Calculated properties

| Formula | Case | Method | Remark | Result |
|---|---|---|---|---|
| non-crystalline Al2O3 with 7.2 surface OH groups per square nanometer | reaction [C6H5N]H* + MoO2(acac)2 → [C6H5N]MoO2(acac)* + Hacac (MoO2(acac)2 = bis(acetylacetonato)dioxomolybdenum) at a full inhibitor layer of aniline (bound by aniline + OH* → C6H6N* + H2O; 4.5 per nm²), less one molecule per cell,, slab cell with a surface area of 1.11 nm² | rev-vdW-DF2//r²SCAN+rVV10 | not checked against measurements; crowded by its periodic images; one patch of a glass that a learned potential made; the slab has a lower form | activation barrier (from the adsorbed state) 1.71 eV |
| non-crystalline SiO2 with 4.1 surface OH groups per square nanometer | reaction C8H11O2Si* + H2O → C8H12O3Si + H* at a full inhibitor layer of trimethoxy(phenyl)silane (bound by SiPh(OMe)3 + H* → SiC8H11O2* + CH4O; 2.1 per nm²), slab cell with a surface area of 1.45 nm² | optB88-vdW//r²SCAN+rVV10 | r2SCAN+rVV10 missed its lab check on layers' densities and losses; a higher saddle may lie on the way; one patch of a glass that a learned potential made; the slab has a lower form | activation barrier (from the adsorbed state) 1.68 eV; transition-state energy (relative to the separated reactants) 0.93 eV |